DFT results

MS-B86bl predicts that a neutral H vacancy in Li2SrAsH (Cmcm) (40-atom cell, from the pure elements) (remark: doubtful: it includes the strain energy of another functional's geometry) has a defect formation energy of 1.04 eV.
PBEsol gives V_Hf× in Hf4 Mg1 N5 (I4/m) (30-atom cell, from the pure elements) a defect formation energy of 3.36 eV.
PET-OMat-S (machine-learned potential) gives Sc_Al× in Al2 Ru1 Sc3 (P4/mmm) (24-atom cell, from the pure elements) a defect formation energy of 1.46 eV.
r2SCAN predicts that Zn_i× in ordered Mg0.25Zn0.75S0.5Se0.5 (P3m1) (64-atom cell, from the pure elements) has a defect formation energy of 2.89 eV.
HSE06 predicts that V_Mg× in Ir2 Mg1 Sn2 (Pmmn) (30-atom cell, from the pure elements) (remark: doubtful: it includes the strain energy of another functional's geometry) has a defect formation energy of 2.63 eV.
r²SCAN-L predicts that V_Ca× in Ca1 O6 Pt1 Ra2 (Fm-3m) (40-atom cell, from the pure elements) (remark: doubtful: it includes the strain energy of another functional's geometry) has a defect formation energy of 7.99 eV.
r2SCAN gives V_La× in Ir1 La2 Pd3 Sn4 (P-4m2) (30-atom cell, from the pure elements) a defect formation energy of 4.20 eV.
BEEF-vdW predicts that a neutral In-on-Pd antisite (site 1 of 2) in CaPd6In6 (C2/m) (26-atom cell, from the pure elements) (remark: doubtful: it includes the strain energy of another functional's geometry) has a defect formation energy of 1.20 eV.
PET-MAD-S 1.6 (machine-learned potential) gives a neutral Se vacancy (site 1 of 3) in HfTaSe3Te (P3m1) (24-atom cell, from the pure elements) (remark: doubtful: it includes the strain energy of another functional's geometry) a defect formation energy of 3.94 eV.
PET-OMat-S (machine-learned potential) predicts that a neutral Sn vacancy in Zr4NiSn (P4/mcc) (24-atom cell, from the pure elements) has a defect formation energy of 1.88 eV.
vdW-DF-cx gives Sn_Zn× in Se2 Sn1 Zn1 (Pmmn) (32-atom cell, from the pure elements) (remark: doubtful: it includes the strain energy of another functional's geometry) a defect formation energy of 0.53 eV.
HSE06 predicts that a neutral Se-on-Te antisite in CsRbTeSe (P3m1) (36-atom cell, from the pure elements) (remark: doubtful: it includes the strain energy of another functional's geometry) has a defect formation energy of -0.19 eV.
r²SCAN+SOC gives H_i× in Cu4 La1 Sc1 (P6/mmm) (24-atom cell, from the pure elements) (remark: doubtful: it includes the strain energy of another functional's geometry) a defect formation energy of -0.34 eV.
r2SCAN gives V_Ga× in ordered Sc0.5Ga0.25Al0.25N (C2/m) (32-atom cell, from the pure elements) a defect formation energy of 6.15 eV.
LDA predicts that V_Ga× (site 4 of 4) in As8 Ga9 N1 (P31m) (36-atom cell, from the pure elements) (remark: doubtful: it includes the strain energy of another functional's geometry) has a defect formation energy of 2.90 eV.
PBEsol gives Ge_Si× in ordered Zr2Ge0.5Si0.5 (P4/mcc) (24-atom cell, from the pure elements) a defect formation energy of 0.12 eV.